DFT results

According to rev-vdW-DF2, Ti2SnSe6 (No. 162) (P = 2 GPa) has a V/N of 22.1 Å³/atom.
At the r²SCAN level, In5AsAlP7 (R3m) (-1% biaxial strain in the (0001) plane) shows a V/N of 24.1 Å³/atom.